First-principles data

amorphous In-Ga-Zn oxide (In:Ga:Zn = 1:2:1), O atom (bonded to 2 In, 1 Ga and 1 Zn; 3.08 Å from the defect) at an O vacancy holding two H (charge +2; as one H on metal and a hydroxyl; the missing O was bonded to 2 Ga and 1 Zn; nearest metals Ga at 1.7 Å, Zn at 2.1 Å, Ga at 2.9 Å, Ga at 3.1 Å and Zn at 3.3 Å) / r2SCAN (remark: such values missed their lab check; a learned potential made the glass; includes a lasting rearrangement of the glass) / ¹⁷O quadrupole coupling constant (C_Q) -1.74 MHz / asymmetry η_Q of the quadrupole coupling tensor 0.32
InGaZnO4 (amorphous, quench rate = 270 K/ps), O atom (bonded to 2 In, 1 Ga and 1 Zn; to 2 In and 1 Ga without the defect; 3.02 Å from the defect) at an O vacancy with one H 3.6 Å away (charge -1; as H on metal; the missing O was bonded to 2 In and 1 Ga; the metals nearest to the vacant site are Zn at 1.5 Å, In at 1.9 Å, Zn at 2.1 Å, Zn at 2.6 Å and Ga at 3.0 Å) / HSE06 on r2SCAN geometries (remark: such values missed their lab check; a learned potential made the glass; metals trap two of the electrons, and in HSE06 such forms are almost never as stable as charge +1; includes a lasting rearrangement of the glass) / ¹⁷O quadrupole coupling constant (C_Q) -1.86 MHz
amorphous In-Ga-Zn-O (In:Ga:Zn = 3:2:1), O atom (bonded to 3 In and 1 Zn; 3.23 Å from the defect) at an O vacancy (charge 0; the missing O was bonded to 3 In; nearest metals In at 1.7 Å, In at 2.0 Å, In at 2.3 Å, Ga at 3.0 Å and Ga at 3.5 Å) / HSE06 on r2SCAN geometries (remark: such values missed their lab check; a learned potential made the glass) / ¹⁷O quadrupole coupling constant (C_Q) 1.47 MHz
amorphous In-Ga-Zn oxide (In:Ga:Zn = 1:4:1), O atom (bonded to 2 Ga at 1.83 to 1.88 Å), defect-free, quenched sample 7 / HSE06 on r2SCAN geometries (remark: such values missed their lab check; a learned potential made the glass) / ¹⁷O quadrupole coupling constant (C_Q) 6.49 MHz
amorphous ternary oxide containing indium and gallium in a mole ratio of 1 to 5, O atom (bonded to 1 In and 2 Ga; 3.64 Å from the defect) at interstitial H (charge -1; as a hydroxyl; nearest metals Ga at 2.4 Å, In at 2.6 Å, Ga at 2.6 Å, Ga at 2.9 Å and In at 3.2 Å) / LAK on r2SCAN geometries (remark: such values missed their lab check; a learned potential made the glass; metals trap two of the electrons, and in HSE06 such forms are almost never as stable as charge +1; includes a lasting rearrangement of the glass) / ¹⁷O quadrupole coupling constant (C_Q) 5.19 MHz
amorphous ternary oxide containing indium and zinc in a mole ratio of 1 to 2, O atom (bonded to 1 In and 3 Zn; 3.76 Å from the defect) (the lower in coupling of 2 such) at an O vacancy (charge 0; the missing O was bonded to 1 In and 3 Zn; nearest metals Zn at 1.7 Å, In at 2.4 Å, Zn at 2.4 Å, Zn at 2.7 Å and Zn at 3.0 Å) / HSE06 on r2SCAN geometries (remark: such values missed their lab check; a learned potential made the glass) / ¹⁷O quadrupole coupling constant (C_Q) 2.74 MHz
amorphous ternary oxide containing gallium and zinc in a mole ratio of 5 to 1, O atom (bonded to 3 Ga; 3.28 Å from the defect) at an O vacancy (charge +2; the missing O was bonded to 3 Ga; nearest metals Ga at 2.0 Å, Ga at 2.2 Å, Ga at 2.2 Å, Ga at 3.1 Å and Ga at 3.6 Å) / r2SCAN (remark: such values missed their lab check; a learned potential made the glass; the sign means little, as η is near 1) / ¹⁷O quadrupole coupling constant (C_Q) 4.34 MHz / asymmetry η_Q of the quadrupole coupling tensor 0.90
amorphous ternary oxide containing indium and zinc in a mole ratio of 1 to 5, O atom (bonded to 1 In and 3 Zn; 3.97 Å from the defect) at interstitial H (charge -1; as a hydroxyl; nearest metals Zn at 2.4 Å, Zn at 2.4 Å, In at 2.6 Å, Zn at 2.7 Å and In at 2.9 Å) / LAK on r2SCAN geometries (remark: such values missed their lab check; a learned potential made the glass; it may ionize in a larger cell; metals trap two of the electrons, and in HSE06 such forms are almost never as stable as charge +1) / ¹⁷O quadrupole coupling constant (C_Q) 2.04 MHz
amorphous ternary oxide containing gallium and zinc in a mole ratio of 1 to 1, O atom (bonded to 1 Ga and 2 Zn; 2.75 Å from the defect) at an O vacancy (charge 0; the missing O was bonded to 2 Ga and 1 Zn; nearest metals Ga at 1.2 Å, Ga at 1.7 Å, Zn at 2.7 Å, Ga at 3.1 Å and Zn at 3.3 Å) / HSE06 on r2SCAN geometries (remark: such values missed their lab check; a learned potential made the glass; the sign means little, as η is near 1) / ¹⁷O quadrupole coupling constant (C_Q) 3.81 MHz
amorphous In-Ga-Zn oxide (In:Ga:Zn = 2:3:1), O atom (bonded to 2 In and 1 Zn; 3.23 Å from the defect) at an O vacancy holding one H (charge +1; as H on metal; the missing O was bonded to 2 Ga and 1 Zn; nearest metals Ga at 1.7 Å, Ga at 1.7 Å, Zn at 2.6 Å, Ga at 3.5 Å and Zn at 3.5 Å) / LAK on r2SCAN geometries (remark: such values missed their lab check; a learned potential made the glass; includes a lasting rearrangement of the glass) / ¹⁷O quadrupole coupling constant (C_Q) 4.86 MHz
amorphous ternary oxide containing gallium and zinc in a mole ratio of 1 to 2, O atom (bonded to 1 Ga and 3 Zn; 2.61 Å from the defect) at interstitial H (charge +1; as a hydroxyl; nearest metals Ga at 2.4 Å, Zn at 2.5 Å, Zn at 2.5 Å, Zn at 2.7 Å and Zn at 2.7 Å) / HSE06 on r2SCAN geometries (remark: such values missed their lab check; a learned potential made the glass; includes a lasting rearrangement of the glass) / ¹⁷O quadrupole coupling constant (C_Q) 2.47 MHz
amorphous ternary oxide containing indium and gallium in a mole ratio of 2 to 1, O atom (bonded to 2 In and 2 Ga at 1.91 to 2.52 Å), non-defective cell, melt-quench realization 4 / HSE06 on r2SCAN geometries (remark: such values missed their lab check; a learned potential made the glass) / ¹⁷O quadrupole coupling constant (C_Q) 4.13 MHz